DFT results

Compound; Symmetry; Functional; Remark; Mixing energy relative to Ru2Ni3Al5 and Ru2Ni3Si5 in the Cmmm structure [meV/atom]
Al2Ni3Ru2Si3; Amm2; MACE-MPA-0 (machine-learned potential); doubtful: the cell and its end members may not have kept one structure; -47.22